At the r2SCAN meta-GGA level, Ti7Al (space group Fm-3m) shows a lattice parameter a of 8.166 Å.
At the r2SCAN meta-GGA level, the point defect Ag$_{\mathrm{Zn}}$ (next to 4 Nb and 8 Zn) in NbZn$_6$Zr (space group P4/mmm) (1 in 24) shows a lattice parameter a of 4.001 Å, a unit cell dimension c of 7.881 Å, an average bond length at the dopant site (12 nearest neighbors) of 2.807 Å and a relative change in volume per atom of 0.973 %.
According to r2SCAN meta-GGA, the point defect I$_{\mathrm{Te}}$ in a sheet of Ga$_2$S$_2$Te (1 in 12) has a lattice parameter a of 3.667 Å, a geometric thickness (center to center of the outermost atoms) of 6.375 Å, an average bond length at the dopant site (6 nearest neighbors) of 3.047 Å and a per-atom area change ΔA/A$_0$ of 0.306 %.
According to r2SCAN meta-GGA, the point defect N$_{\mathrm{O}}$ (site 1 of 3) in Ge$_3$O$_8$Sn (space group Cmmm) (1 in 16) has a lattice parameter a of 6.344 Å, a b-axis lattice constant of 6.428 Å, a unit cell dimension c of 5.955 Å, an average bond length at the dopant site (3 nearest neighbors) of 1.965 Å and a relative change in volume per atom of 0.952 %.